Computed values

Within AK13, ordered In0.2Al0.8N (space group #44) is found to have an effective mass of electrons of 0.37 m_e.
PbTiCa2O6 (space group #225) was studied in HSE06 hybrid DFT, where its effective mass of electrons equals 0.38 m_e.
Within WC, MgSrS2 (space group #123) is found to have an effective mass of electrons of 0.19 m_e.
Within HSE06 hybrid DFT, MgCs2SiTe4 (space group #121) is found to have an effective mass of electrons of 0.48 m_e.
InCa2KCl6 (space group #146) was studied in DFT-LDA, where its effective mass of electrons equals 0.67 m_e.
Within DFT (PBEsol), AuKO2 (space group #12) is found to have an effective mass of electrons of 0.84 m_e.
ZnRuNa2C6N6 (space group #225) was studied in DFT (PBEsol), where its effective mass of electrons equals 0.76 m_e.
Zn4Mg2S2Te3Se (space group #5) was studied in DFT (PBEsol), where its effective mass of electrons equals 0.13 m_e.
Within HISS, β-Co2As2O7 is found to have an effective mass of electrons of 0.38 m_e.
Within DFT (PBEsol), BeCaSi2N4 (space group #82) is found to have an effective mass of electrons of 0.85 m_e.
Within HLE16, Al2Ga3InN6 (space group #115) is found to have an effective mass of electrons of 0.27 m_e.
Within r2SCAN meta-GGA, InLiO2 (space group #156) is found to have an effective mass of electrons of 0.35 m_e.